Simulation summary

HSE06 hybrid DFT gives a neutral lanthanum-site vacancy (15-fold site) in Mg<sub>3</sub>La<sub>4</sub> (#10) (supercell of 28 atoms, under magnesium-rich conditions) (remark: doubtful: it includes the strain energy of another functional's geometry) a formation energy of 1.36 eV. DFT (PBEsol) predicts that the CsInBr<sub>2</sub> (001) surface (#15) (d<sub>slab</sub> = 16.7 Å) has a surface energy of 0.07 J/m². r2SCAN meta-GGA gives Zr<sub>3</sub>MoHf<sub>2</sub>Ta<sub>2</sub>C<sub>4</sub>N<sub>4</sub> (#12) a formation energy of -1.25 eV per atom. HSE06 hybrid DFT predicts that the Ba<sub>2</sub>SrGe<sub>6</sub> (100) surface (#71) (d<sub>slab</sub> = 7.0 Å) (remark: doubtful: this k-mesh is coarse for a metal) has a work function of 3.23 eV. DFT (PBEsol) gives TiRh<sub>4</sub>Al<sub>5</sub> (#123) a volume of 13.7 Å³ per atom. HSE06 hybrid DFT gives a scandium atom occupying a lithium lattice site (site 1 of 2) in hexagonal lithium peroxide (#194) (substitution level 1/16) a substitution energy of -3.64 eV. DFT (PBEsol) predicts that a platinum atom occupying a gold lattice site in A15 V<sub>3</sub>Au (substitution level 1/8) has a lattice constant a of 4.800 Å, a mean distance from the doped site to its 12 nearest neighbours of 2.655 Å and a change in volume per atom of -0.379 %. DFT (PBEsol) gives V8Mo3WNi4 (I4/mmm) a volume of 12.9 Å³ per atom.